crystal	symmetry	case	functional	result
VS (vanadium monosulfide)	Cmcm, No. 63	at the lattice parameters of VSe	DFT-PBEsol	⟨d_NN⟩ 2.525 Å; average distance from the S site to its 6 nearest neighbors 2.559 Å
ordered Sn0.375Ge0.625	P3m1, No. 156	-	RPBE	N(E) within ~0.2 eV of E_F 0.135 states/eV per atom
CaGe	Cmcm, No. 63	at the lattice parameters of CaSi	DFT-PBEsol	N(E) within ~0.2 eV of E_F 0.440 states/eV per atom; Fermi velocity averaged over the Fermi surface 4.146 10⁵ m/s
Ni3Co3Fe2	Fmmm, No. 69	-	DFT-PBEsol	cell parameter a 6.934 Å; b lattice parameter 6.974 Å; c-axis length 7.003 Å; mass density 9.111 g/cm³; ⟨d_NN⟩ 2.459 Å